Computed values

When Pb$_2$RhF$_7$ in P2$_1$/c is calculated with DFT-r2SCAN (remark: without LO-TO splitting), the highest zone-center phonon is 536 cm⁻¹. We ran DFT-HSE06 on Mg$_2$SnAs$_2$ in P$\bar{3}$m1 (remark: without LO-TO splitting) and found that its highest zone-center phonon is 269 cm⁻¹.